Simulation summary

PBEsol gives a single Cu adatom on Mo(110) with Pd in a quarter of its top layer (remark: the same calculation in r2SCAN+rVV10 missed its lab check on metal adatoms; the added element's arrangement is assumed) an E_ads (vs. isolated atom, negative = bound) of -3.714 eV. r²SCAN+rVV10 gives a Ru adatom on W(100) (remark: this method missed its lab check on metal adatoms; the program warned about an electronic state; the slab's magnetism may be an artefact) an E_ads (vs. isolated atom, negative = bound) of -6.965 eV. r²SCAN+rVV10 predicts that a single Ir adatom on fcc Co(100) (remark: this method missed its lab check on metal adatoms) has an E_ads (vs. isolated atom, negative = bound) of -6.130 eV. r²SCAN+rVV10 predicts that a single N adatom on Al(111) (remark: not checked against measurements) has an E_ads (vs. isolated atom, negative = bound) of -6.308 eV. RPBE predicts that a Mo adatom on Ir(111) (remark: the same calculation in r2SCAN+rVV10 missed its lab check on metal adatoms) has an E_ads (vs. isolated atom, negative = bound) of -4.587 eV. RPBE predicts that a single Mo adatom on the Cu(100) surface whose outermost layer is one-quarter Ni (remark: the same calculation in r2SCAN+rVV10 missed its lab check on metal adatoms; functionals disagree on its spin; the added element's arrangement is assumed) has an E_ads (vs. isolated atom, negative = bound) of -2.556 eV. rev-vdW-DF2 predicts that a single N adatom on monolayer MoS2 (remark: not checked against measurements; the adatom is metastable, as it's lower once it enters or rearranges the surface) has an E_ads (vs. isolated atom, negative = bound) of -1.461 eV. r²SCAN+rVV10 predicts that a single Cu adatom on Ru(0001) with Si in a quarter of its top layer (remark: this method missed its lab check on metal adatoms; the slab's magnetism may be an artefact; the added element's arrangement is assumed) has an E_ads (vs. isolated atom, negative = bound) of -3.349 eV. rev-vdW-DF2 predicts that W_1 on monolayer MoSe2 (remark: the same calculation in r2SCAN+rVV10 missed its lab check on metal adatoms; the adatom is metastable, as it's lower once it enters or rearranges the surface) has an E_ads (vs. isolated atom, negative = bound) of -1.736 eV. PBEsol gives a single Cl adatom on bare α-Al2O3(0001) (remark: not checked against measurements) an E_ads (vs. isolated atom, negative = bound) of -1.954 eV. PBEsol gives a Cu adatom on Ta(110) (remark: the same calculation in r2SCAN+rVV10 missed its lab check on metal adatoms) an E_ads (vs. isolated atom, negative = bound) of -4.018 eV. RPBE predicts that a W adatom on bare TiN(100) (remark: the same calculation in r2SCAN+rVV10 missed its lab check on metal adatoms; the program warned about an electronic state) has an E_ads (vs. isolated atom, negative = bound) of -2.797 eV.